## B3 MgS
PBEsol results
highest Γ-point phonon frequency of the simulation cell: 339.5 1/cm

## monoclinic Li2In2S3Se (space group C2)
PBEsol results
atomic volume: 23.2 Å3/atom

## orthorhombic SiGe3 (space group Imm2)
PET-MAD-S 1.6 (machine-learned potential) results
highest Γ-point phonon frequency of the simulation cell: 387.6 1/cm
ΔH_mix from the P63/mmc end members Si and Ge: 1.512 meV/atom

## orthorhombic Hg6S5Se (space group C222)
PBEsol results
Hill-averaged shear modulus G_H: 15.42 GPa
Hill-averaged Young's modulus: 42.52 GPa
ν (Hill average): 0.379
longitudinal wave velocity of the polycrystalline aggregate: 3.206 km s⁻¹
speed of sound (shear waves, polycrystal): 1.414 km s⁻¹
elastic Debye temperature θ_D: 160.6 K

## wolframite-type GaTaO4, +2.4% biaxial strain in the (001) plane
rev-vdW-DF2 results
calculated E_g^dir: 3.682 eV

## CsK2Bi (space group Fm-3m), on the lattice of CsK2Sb
HSE06 results
calculated energy band gap: 1.13 eV

## tetragonal HfRh2Fe (space group P4/mmm)
SCAN results
remark: not the ground state
calculated energy band gap: 0.00 eV

## Li2MgHgAs2 (space group P-4m2)
PBEsol results
bulk modulus K: 50 GPa

## hexagonal AgCuFe2O4 (space group P-6m2)
r2SCAN results
remark: doubtful: it relaxed to a cell whose proportions differ from the given one's by over 8%
net magnetic moment μ: 1.25 μ_B/atom

## orthorhombic AlBP2 (space group Pmn21), +0.75% uniaxial strain along [100]
r2SCAN results
lattice parameter a: 3.496 Å
lattice constant b: 6.305 Å
c: 5.732 Å
calculated density: 2.621 g/cc
avg. NN distance r_NN: 2.076 Å
shortest B–neighbor distance in the first coordination shell: 1.974 Å

## trigonal Na2TeI6 (space group P-31m)
LDA (VWN) results
calculated E_g^dir: 2.113 eV

## tetragonal SrMgPdGe2 (space group I-4m2), +3% shear strain between [100] and [001]
HSE06 results
softest optical mode frequency at q = 0 (negative if unstable): 86.73 1/cm

## trigonal NbWSiC3 (space group P3m1)
PET-OMat-S (machine-learned potential) results
bulk modulus K: 201 GPa

## monoclinic Ni3Sn4 (space group C2/m), at 20 GPa
r2SCAN-L results
electronic density of states near the Fermi level (within about 0.2 eV): 0.342 states/eV per atom

## monoclinic Sn3O4 (space group P21/c), +1.2% biaxial strain in the (100) plane
Hartree-Fock results
calculated E_g^dir: 8.180 eV

## orthorhombic Y2S3 (space group Fddd)
PBEsol results
remark: without LO-TO splitting
highest phonon wavenumber at q = 0 (without LO–TO splitting): 327 1/cm